Ti substituting for Co at the Σ11 (113)[1-10] symmetric tilt grain boundary in fluorite CoSi<sub>2</sub>, 1.07 solutes per nm² of boundary / RPBE (remark: not checked against measurements) / segregation energy from the same sort of site in bulk CoSi2 (negative if bound) (most stable site): -1.10 eV